Calculated properties

| formula | space group | system | theory | remark | largest shift of a host atom [Å] |
|---|---|---|---|---|---|
| Bi$_3$Mg$_4$Rb | P4/mmm | neutral Mg$_{i}$ defect, simulation box of 32 atoms | r2SCAN | - | 0.089 |
| Co$_8$V | I4/mmm | neutral H$_{i}$ defect, simulation box of 27 atoms | r2SCAN | doubtful | 0.077 |
| Al$_3$InPAs$_3$ | Pm | neutral P$_{i}$ defect, simulation box of 32 atoms | r2SCAN | - | 0.784 |
| Tl$_2$SiSe$_3$ | P-1 | neutral v$_{Se}$ defect (site 1 of 3), simulation box of 36 atoms | r2SCAN | - | 0.521 |
| CoCs$_2$S$_2$F | P-3m1 | neutral F$_{i}$ defect, simulation box of 24 atoms | r2SCAN | doubtful: the result may have an error that comes from the set-up or the analysis | 2.203 |
| Sn$_3$Mg$_4$ | Immm | neutral Sn$_{i}$ defect, simulation box of 35 atoms | r2SCAN | - | 1.010 |
| Zn$_3$HgCd$_2$Se$_6$ | P3m1 | neutral H$_{i}$ defect, simulation box of 36 atoms | r2SCAN | - | 0.508 |
| GeSi$_4$C$_2$ | Cm | neutral Ge$_{i}$ defect, simulation box of 42 atoms | r2SCAN | - | 2.024 |